First-principles data

Calculations on La₂SnO₂ (I4/mmm, No. 139) with DFT-HSE06 yield a density of states within about 0.2 eV of the Fermi level of 0.222 states/eV per atom, a shear modulus (Hill average) of 34.00 GPa, a Young's modulus (Hill average) of 85.23 GPa, an elastic constant C11 of 122.7 GPa, an elastic constant C12 of 31.23 GPa and an elastic constant C13 of 30.54 GPa.
With DFT-r2SCAN, we obtain for Ag2BiSbO4 (C2) (on the lattice of K2BiSbO4) a lowest optical phonon at the zone centre (negative if imaginary) of 45.42 cm⁻¹, a mean electronic relative permittivity of 5.070 and a long-wavelength refractive index (mean over directions) of 2.252.
With Stillinger-Weber (force field), we obtain for Zn₄HgS₂Te₃ (Cm, No. 8) a volume of 25.8 Å³ per atom.
With sX-LDA, we obtain for BaAgP (P6₃/mmc, No. 194) a calculated band gap of 0.43 eV.
Calculations on Al3PAs2 (I-4m2) with DFT-PBEsol yield a static permittivity of 11.2.
Calculations on TaRhGa (Pnma) (on the lattice of ScRhGa) with DFT-PBEsol yield a mean distance to the nearest neighbour of 2.555 Å and a mean distance from the Ta site to its 16 nearest neighbours of 3.110 Å.
Calculations on Pb₅S₂Se₂Te (C2/m, No. 12) with BLYP yield a calculated band gap of 0.44 eV.
With DFT-r2SCAN, we obtain for SiTe₂ (Pa-3, No. 205) (+1.6% uniaxial strain along [111], other dimensions held) a density of states within about 0.4 eV of the Fermi level of 0.572 states/eV per atom, an energy relative to the unstrained cell of 1.796 meV/atom and a uniaxial stress, positive in tension of 1.270 GPa.
Calculations on InBi₂S₄ (Pbam, No. 55) with DFT-PBEsol yield a density of states within about 0.4 eV of the Fermi level of 0.392 states/eV per atom.
With DFT-PBEsol, we obtain for LaZnIn (P6₃mc, No. 186) a density of states within about 0.2 eV of the Fermi level of 0.175 states/eV per atom.
Calculations on BaLaNiAsO₆ (Cm, No. 8) with PBEsol+DMFT yield a largest lasting moment of a d shell in the paramagnet of 1.843 μB and a largest instantaneous moment of a d shell of 1.889 μB.
Calculations on CrRuFeGa (F-43m, No. 216) with DFT-PBEsol (remark: doubtful: two programs disagree under PBEsol) yield an extinction coefficient at 589 nm of 4.773.